Computed values

Co₃IrSi₄ (#146), Cu atom occupying an Ir lattice site, 1/4 substitution; r²SCAN; substitutional energy: 1.59 eV
MoNbCN (#156); GGA-PBE; D(E) averaged from about 0.4 eV below to about 0.4 eV above EF: 0.367 states/eV per atom
CsCl-type GdCd (Pm-3m), (110) surface, 5.3 Å film; r²SCAN; calculated Eg: 0.00 eV
6H-CdI₂ (#164), ultrathin sheet, 2 layers thick; vdW-DF; valence band maximum below the vacuum level: 6.58 eV